First-principles data

Compound; Case; Method; Remark; +1/0 transition level above the VBM of bixbyite In2O3 [eV]
O vacancy near the interface of amorphous Al2O3 on bixbyite In2O3(001); 4.0 Å into the amorphous Al2O3 from interface 1, at a site bonded to 3 Al; TASK; "one site in one model; a metastable level in HSE06; the same calculation in HSE06 missed its lab check"; 2.67